hydroxylated MgO(111) surface with 13.1 bridging OH groups per nm², surface O atom (bonded to 6 Mg; 2.3 Å below the surface's top heavy atom; one of 12 alike)
functional: r2SCAN+rVV10
bond length d(O-Mg): 2.10 Å